formula, space group, theory, D_calc [g/cm3], atomisation energy per atom [eV atom⁻¹]
Li₃GeS₃, "R3̄, #148", r2SCAN+rVV10, 2.48, 3.69